Calculated properties

Cu₂GaCrO₄ (space group P3̄m1, no. 164)
functional: r2SCAN+U
G: 63.6 GPa
tensile modulus: 170 GPa
Poisson's ratio ν: 0.34
mass density: 5.96 g/cm³
bulk modulus (K): 163 GPa
universal elastic anisotropy (AU): 2.2

Ba₄LaIr₃O₁₂ (space group C2/m, no. 12)
functional: r2SCAN
G: 34.4 GPa
tensile modulus: 93.5 GPa
Poisson's ratio ν: 0.36
mass density: 7.89 g/cm³
bulk modulus (K): 110 GPa
universal elastic anisotropy (AU): 0.81

Ni₃Zn₂As (space group R3̄m, no. 166)
functional: r2SCAN
G: 56.1 GPa
tensile modulus: 150 GPa
Poisson's ratio ν: 0.34
mass density: 8.41 g/cm³
bulk modulus (K): 154 GPa
universal elastic anisotropy (AU): 0.70

CoGaSn₂Te (space group P4/mmm, no. 123)
functional: r2SCAN
G: 39.8 GPa
tensile modulus: 101 GPa
Poisson's ratio ν: 0.27
mass density: 7.13 g/cm³
bulk modulus (K): 75.1 GPa
universal elastic anisotropy (AU): 0.11

La2Ir5B4 (space group Fmmm)
functional: r2SCAN
G: 120 GPa
tensile modulus: 304 GPa
Poisson's ratio ν: 0.27
mass density: 13.4 g/cm³
bulk modulus (K): 217 GPa
universal elastic anisotropy (AU): 0.14

Ba₂AgZn₄Ge₃ (space group P4̄m2, no. 115)
functional: r2SCAN
G: 27.7 GPa
tensile modulus: 71.9 GPa
Poisson's ratio ν: 0.30
mass density: 6.56 g/cm³
bulk modulus (K): 59.2 GPa
universal elastic anisotropy (AU): 0.33

Mn₅Ti(PO₄)₆ (space group P1, no. 1)
functional: r2SCAN+U
G: 54.0 GPa
tensile modulus: 142 GPa
Poisson's ratio ν: 0.32
mass density: 3.38 g/cm³
bulk modulus (K): 130 GPa
universal elastic anisotropy (AU): 0.24

Ta₃Co₅B₂ (space group P4/mbm, no. 127)
functional: r2SCAN
G: 140 GPa
tensile modulus: 356 GPa
Poisson's ratio ν: 0.27
mass density: 12.4 g/cm³
bulk modulus (K): 259 GPa
universal elastic anisotropy (AU): 0.35

orthorhombic GdTiO₃
functional: r2SCAN+U
G: 75.6 GPa
tensile modulus: 200 GPa
Poisson's ratio ν: 0.32
mass density: 7.09 g/cm³
bulk modulus (K): 187 GPa
universal elastic anisotropy (AU): 0.16

MgCd2Se2S (space group Cmc21)
functional: r2SCAN+rVV10
G: 15.7 GPa
tensile modulus: 43.0 GPa
Poisson's ratio ν: 0.37
mass density: 4.61 g/cm³
bulk modulus (K): 55.7 GPa
universal elastic anisotropy (AU): 0.17

CaAu₂ (space group Imma, no. 74)
functional: r2SCAN
G: 16.0 GPa
tensile modulus: 44.9 GPa
Poisson's ratio ν: 0.40
mass density: 10.7 g/cm³
bulk modulus (K): 71.9 GPa
universal elastic anisotropy (AU): 2.4

GdPdTl (space group P-62m)
functional: r2SCAN
G: 30.3 GPa
tensile modulus: 81.8 GPa
Poisson's ratio ν: 0.35
mass density: 11.5 g/cm³
bulk modulus (K): 88.5 GPa
universal elastic anisotropy (AU): 0.70

La₂Ni₃ZnGe₄ (space group P4̄m2, no. 115)
functional: r2SCAN
G: 58.7 GPa
tensile modulus: 150 GPa
Poisson's ratio ν: 0.28
mass density: 7.66 g/cm³
bulk modulus (K): 112 GPa
universal elastic anisotropy (AU): 0.32

CoRuSn4 (space group I422)
functional: r2SCAN
G: 65.3 GPa
tensile modulus: 164 GPa
Poisson's ratio ν: 0.26
mass density: 9.19 g/cm³
bulk modulus (K): 113 GPa
universal elastic anisotropy (AU): 0.17

Ta₂Mo₂C₃ (space group C2/m, no. 12)
functional: r2SCAN
G: 143 GPa
tensile modulus: 360 GPa
Poisson's ratio ν: 0.26
mass density: 11.7 g/cm³
bulk modulus (K): 240 GPa
universal elastic anisotropy (AU): 0.72

CaMgNi₂In₄ (space group Amm2, no. 38)
functional: r2SCAN
G: 33.2 GPa
tensile modulus: 86.2 GPa
Poisson's ratio ν: 0.30
mass density: 6.60 g/cm³
bulk modulus (K): 71.3 GPa
universal elastic anisotropy (AU): 0.48

Y4Co4In (space group C2/m)
functional: r2SCAN
G: 30.4 GPa
tensile modulus: 80.3 GPa
Poisson's ratio ν: 0.32
mass density: 6.37 g/cm³
bulk modulus (K): 73.6 GPa
universal elastic anisotropy (AU): 0.53

SrZn₂Ga₂ (space group I4/mmm, no. 139)
functional: r2SCAN
G: 40.9 GPa
tensile modulus: 100 GPa
Poisson's ratio ν: 0.22
mass density: 5.91 g/cm³
bulk modulus (K): 60.5 GPa
universal elastic anisotropy (AU): 0.27

ScMgIr₄Ga₂ (space group P4/mmm, no. 123)
functional: r2SCAN
G: 106 GPa
tensile modulus: 273 GPa
Poisson's ratio ν: 0.28
mass density: 14 g/cm³
bulk modulus (K): 211 GPa
universal elastic anisotropy (AU): 0.05

BaSrAu3 (space group Cmcm)
functional: r2SCAN
G: 18.4 GPa
tensile modulus: 48.8 GPa
Poisson's ratio ν: 0.33
mass density: 9.35 g/cm³
bulk modulus (K): 45.6 GPa
universal elastic anisotropy (AU): 0.35

Ca₄PNSe (space group Cmcm, no. 63)
functional: r2SCAN
G: 43.3 GPa
tensile modulus: 105 GPa
Poisson's ratio ν: 0.21
mass density: 2.96 g/cm³
bulk modulus (K): 60.2 GPa
universal elastic anisotropy (AU): 0.20

Ca4AsPO (space group I4mm)
functional: r2SCAN
G: 46.2 GPa
tensile modulus: 111 GPa
Poisson's ratio ν: 0.21
mass density: 3.02 g/cm³
bulk modulus (K): 63.1 GPa
universal elastic anisotropy (AU): 0.10

Ti2CrRh (space group P4/mmm)
functional: r2SCAN
G: 89.1 GPa
tensile modulus: 227 GPa
Poisson's ratio ν: 0.27
mass density: 7.25 g/cm³
bulk modulus (K): 167 GPa
universal elastic anisotropy (AU): 0.03

CoNiRh₂ (space group I4̄m2, no. 119)
functional: r2SCAN
G: 93.2 GPa
tensile modulus: 246 GPa
Poisson's ratio ν: 0.32
mass density: 10.6 g/cm³
bulk modulus (K): 227 GPa
universal elastic anisotropy (AU): 1.1

C₂₀H₃₁N₈O₁₁V₃Zn₂ (space group P1, no. 1)
functional: r2SCAN+rVV10
G: 8.7 GPa
tensile modulus: 22.9 GPa
Poisson's ratio ν: 0.31
mass density: 1.98 g/cm³
bulk modulus (K): 18.4 GPa
universal elastic anisotropy (AU): 2.5

Ag₆ZnF₈ (space group R3̄, no. 148)
functional: r2SCAN
G: 15.7 GPa
tensile modulus: 44.2 GPa
Poisson's ratio ν: 0.41
mass density: 6.99 g/cm³
bulk modulus (K): 77.3 GPa
universal elastic anisotropy (AU): 0.69

Cu2NiO4 (space group C2/c)
functional: r2SCAN+U
G: 65.0 GPa
tensile modulus: 170 GPa
Poisson's ratio ν: 0.31
mass density: 6.11 g/cm³
bulk modulus (K): 146 GPa
universal elastic anisotropy (AU): 0.92

Pd₆ZnSb (space group P4/mmm, no. 123)
functional: r2SCAN
G: 44.5 GPa
tensile modulus: 123 GPa
Poisson's ratio ν: 0.38
mass density: 11.2 g/cm³
bulk modulus (K): 167 GPa
universal elastic anisotropy (AU): 1.6

CaIr4Si3 (space group P4/mmm)
functional: r2SCAN
G: 89.2 GPa
tensile modulus: 230 GPa
Poisson's ratio ν: 0.29
mass density: 11.7 g/cm³
bulk modulus (K): 183 GPa
universal elastic anisotropy (AU): 0.67

RhSi (space group P2₁/c, no. 14)
functional: r2SCAN
G: 99.3 GPa
tensile modulus: 254 GPa
Poisson's ratio ν: 0.28
mass density: 8.25 g/cm³
bulk modulus (K): 174 GPa
universal elastic anisotropy (AU): 1.2
observed: RhSi (cubic, P213): density = 8.513 g/cm³

MgCo₃FeO₈ (space group C2/m, no. 12)
functional: r2SCAN+U
G: 70.2 GPa
tensile modulus: 176 GPa
Poisson's ratio ν: 0.25
mass density: 4.69 g/cm³
bulk modulus (K): 104 GPa
universal elastic anisotropy (AU): 1.3

CaLa₂Bi₂ (space group P4/mbm, no. 127)
functional: r2SCAN+rVV10
G: 32.6 GPa
tensile modulus: 80.4 GPa
Poisson's ratio ν: 0.23
mass density: 7.24 g/cm³
bulk modulus (K): 49.9 GPa
universal elastic anisotropy (AU): 0.07